Calculated properties

Formula  Space group  Method  Remark  Harmonic average of the effective mass of holes over crystal directions [m₀]
Sc3AlN4  R-3m  GGA-PBE  doubtful: the gap is so narrow that the bands may be inverted  0.408